Computed values

compound	symmetry	theory	result	experimental value
Na5VO4F2	P21/c	r²SCAN	theoretical density 2.58 g/cc; energy above the convex hull of competing phases 37 meV per atom; atomisation energy per atom 4.44 eV atom⁻¹	-
TiNb2O3	Imma	r²SCAN+U	theoretical density 6.46 g/cc; Fermi-level density of states 0.157 per eV per atom	-
Nb3Ru5B2	P4/mbm	r²SCAN	theoretical density 10.08 g/cc; energy above the convex hull of competing phases -57 meV per atom; atomisation energy per atom 6.83 eV atom⁻¹; Fermi-level density of states 0.20 per eV per atom	-
Na5FeO4	Pmmn	r²SCAN	theoretical density 2.77 g/cc; energy above the convex hull of competing phases 1 meV per atom; atomisation energy per atom 3.72 eV atom⁻¹	-
MgAlCrO4 spinel	Imma	r²SCAN	theoretical density 4.01 g/cc; energy above the convex hull of competing phases 3 meV per atom; atomisation energy per atom 5.82 eV atom⁻¹	-
NdAgSe2	R-3m	r²SCAN+rVV10	theoretical density 6.80 g/cc; energy above the convex hull of competing phases 65 meV per atom	-
Ir5Si3	Cmcm	r²SCAN	theoretical density 15.46 g/cc; energy above the convex hull of competing phases 286 meV per atom; atomisation energy per atom 6.55 eV atom⁻¹; Fermi-level density of states 0.60 per eV per atom	-
SiClF3	P21	vdW-DF2	theoretical density 2.10 g/cc	-
Lu2O2Se	P-3m1	r²SCAN	theoretical density 9.45 g/cc; energy above the convex hull of competing phases -75 meV per atom; atomisation energy per atom 6.72 eV atom⁻¹	-
BaPtGe	P213	r²SCAN	theoretical density 8.59 g/cc; energy above the convex hull of competing phases -177 meV per atom; atomisation energy per atom 4.89 eV atom⁻¹; Fermi-level density of states 0.21 per eV per atom	-
Mn2FeOF5	P-421m	r²SCAN	theoretical density 4.22 g/cc; energy above the convex hull of competing phases 21 meV per atom; atomisation energy per atom 4.65 eV atom⁻¹	-
beta-B2O3	Cmc21	PBE	theoretical density 3.02 g/cc; energy above the convex hull of competing phases 44 meV per atom; atomisation energy per atom 6.71 eV atom⁻¹	density = 3.11 g/cm³ (B2O3-II); B2O3 (phase not stated): cohesive energy = 748.81 kcal/mol (single crystal, 0 K)
CuTcF6	P-1	r²SCAN	theoretical density 4.57 g/cc; energy above the convex hull of competing phases -54 meV per atom; atomisation energy per atom 4.15 eV atom⁻¹	-
FeSc4Al3O12	P-6m2	r²SCAN+U	theoretical density 3.99 g/cc; energy above the convex hull of competing phases 29 meV per atom	-
Rb4Ru3Cl12	R-3m	r²SCAN+rVV10	theoretical density 3.72 g/cc; energy above the convex hull of competing phases 12 meV per atom; atomisation energy per atom 3.55 eV atom⁻¹	-
K2Mn2V9O17	P1	r²SCAN+U	theoretical density 4.14 g/cc; energy above the convex hull of competing phases 26 meV per atom	-